Calculated properties

crystal	symmetry	case	method	remark	result
cubic Al8SbAs7	F-43m, cubic	Be atom occupying an Al lattice site, ordered alloy, 16e site, 3 As + 1 Sb neighbours at a mean 2.49 Å	DD-RSH-CAM	may be too deep; this method missed its lab check	(0/-) defect level above the top of the valence band 0.34 eV; (0/-) defect level below the bottom of the conduction band 1.45 eV
HfSiO4	I41/amd	Gd on Si's site	DD-RSH-CAM	the carriers may be the host's own; a charge may not be stable; this method missed its lab check; 4f levels left out	(3+/2+) defect level above the top of the valence band 1.23 eV; (3+/2+) defect level below the bottom of the conduction band 7.67 eV